Computed values

[PET-OMat-S (machine-learned potential)] shortite Na₂Ca₂C₃O₉, Ge dopant on a C site (site 1 of 2), 1 in 6: substitutional energy = 1.55 eV